Calculated properties

With PBE+D3(BJ), we obtain for NbWS3Se in P3m1 (+2.4% biaxial strain in the (0001) plane) (remark: doubtful: the average over energy may be far from the value at the Fermi level itself, and can even change the other way) a DOS within ~0.2 eV of E_F of 0.470 states/eV per atom.
Calculations on Ag2Nb2O3Se3 in R3 (at 16 GPa) with TPSS (remark: doubtful) yield a DOS within ~0.2 eV of E_F of 0.269 states/eV per atom.
With DFT (PBEsol), we obtain for HfNb4C2N3 in R-3m a DOS within ~0.2 eV of E_F of 0.410 states/eV per atom.
With MS2, we obtain for Ge2Ga2S5 in P-3m1 a DOS within ~0.2 eV of E_F of 0.079 states/eV per atom.
With DFT (PBEsol), we obtain for Fe3SO6 in R3 (at 5 GPa) a DOS within ~0.2 eV of E_F of 0.701 states/eV per atom, an electron spin polarization in an energy window around E_F of -64.85 % and a largest on-site spin moment of 3.487 μ_B.
Calculations on HfTaC2 in P4/mmm with r2SCAN meta-GGA yield a DOS within ~0.2 eV of E_F of 0.251 states/eV per atom and a Fermi velocity averaged over the Fermi surface of 8.506 10⁵ m/s.
Calculations on Mg2PbBiBr3 in P4/mmm with DFT (PBE) yield a DOS within ~0.2 eV of E_F of 0.143 states/eV per atom.
Calculations on TiW3 in P2/m (+0.75% uniaxial strain along [001]) with DFT (PBEsol) yield a DOS within ~0.2 eV of E_F of 0.860 states/eV per atom.
Calculations on B2 CoGa in Pm-3m with WC yield a DOS within ~0.2 eV of E_F of 0.717 states/eV per atom and a Fermi velocity averaged over the Fermi surface of 2.615 10⁵ m/s.
Calculations on Ru3Rh in Pm-3m with r2SCAN meta-GGA yield a DOS within ~0.2 eV of E_F of 0.921 states/eV per atom and a Fermi velocity averaged over the Fermi surface of 6.474 10⁵ m/s.
With DFT (PBE), we obtain for EuMn2Sb2 in P3m1 (at 6 GPa) (remark: doubtful) a DOS within ~0.2 eV of E_F of 0.876 states/eV per atom and an electron spin polarization in an energy window around E_F of 48.11 %.
With DFT-LDA, we obtain for CsCl-type TiCu a DOS within ~0.2 eV of E_F of 1.089 states/eV per atom, a Fermi velocity averaged over the Fermi surface of 2.638 10⁵ m/s, an electron spin polarization in an energy window around E_F of -3.63 % and a largest on-site spin moment of 0.658 μ_B.
With r2SCAN meta-GGA, we obtain for LaCu3Pt2 in P6/mmm (-0.8% uniaxial strain along [1-100]) a DOS within ~0.2 eV of E_F of 0.270 states/eV per atom, a strain energy per atom of 0.509 meV/atom and a σ (uniaxial, tension positive) of -1.120 GPa.
With r2SCAN meta-GGA, we obtain for Mn2Co3Ni3 in Pmm2 (+2.25% shear strain between [100] and [001]) a DOS within ~0.2 eV of E_F of 0.720 states/eV per atom, an electron spin polarization in an energy window around E_F of -32.02 % and a largest on-site spin moment of 3.349 μ_B.
Calculations on ZrWSi2 in Pmmm (at 3 GPa) with r2SCAN+rVV10 yield a DOS within ~0.2 eV of E_F of 0.514 states/eV per atom and a Fermi velocity averaged over the Fermi surface of 5.756 10⁵ m/s.
Calculations on MnCoPd2 in Pmmm (-1.2% biaxial strain in the (100) plane) with DFT (PBEsol) yield a DOS within ~0.2 eV of E_F of 0.862 states/eV per atom, a Fermi velocity averaged over the Fermi surface of 2.933 10⁵ m/s, an electron spin polarization in an energy window around E_F of -62.31 % and a largest on-site spin moment of 3.711 μ_B.
Calculations on CdZnSSe in Amm2 with DFT-LDA yield a DOS within ~0.2 eV of E_F of 0.234 states/eV per atom and a Fermi velocity averaged over the Fermi surface of 4.587 10⁵ m/s.
With MS2, we obtain for CuSbTe2 in R-3m a DOS within ~0.2 eV of E_F of 0.332 states/eV per atom and a Fermi velocity averaged over the Fermi surface of 8.526 10⁵ m/s.
With rev-vdW-DF2, we obtain for Ta2Nb4C3 in P-3m1 (remark: doubtful) a DOS within ~0.2 eV of E_F of 0.360 states/eV per atom.
With DFT (PBEsol), we obtain for ordered Sn0.125Ge0.25Si0.625 in P3m1 (+0.8% biaxial strain in the (0001) plane) a DOS within ~0.2 eV of E_F of 0.121 states/eV per atom.
Calculations on LaIn3 in Pm-3m with rSCAN yield a DOS within ~0.2 eV of E_F of 0.499 states/eV per atom.
With DFT-LDA, we obtain for L10 NiFe (+2% biaxial strain in the (001) plane) a DOS within ~0.2 eV of E_F of 0.698 states/eV per atom, a Fermi velocity averaged over the Fermi surface of 4.025 10⁵ m/s, an electron spin polarization in an energy window around E_F of -39.40 % and a largest on-site spin moment of 2.505 μ_B. Experimentally, unstrained Fe0.5Ni0.5 (alloy, Fm-3m) has an ordered moment of 2.54 μB (single crystal, for Fe, 300 K, disordered, neutron scattering).
With optB88-vdW, we obtain for KCuWN2 in P-4m2 a DOS within ~0.2 eV of E_F of 0.594 states/eV per atom.
Calculations on Ta2WMo2 in Fmmm with LDA (VWN) yield a DOS within ~0.2 eV of E_F of 0.544 states/eV per atom.